Formula, Space group, Functional, Lattice constant a [Å], Lattice constant c [Å], Density [g/cm³], Mean distance to the nearest neighbour [Å]
ordered Mg0.5Cd0.25Zn0.25O, P4mm, DFT-PBE, 3.129, 9.013, 5.463, 2.106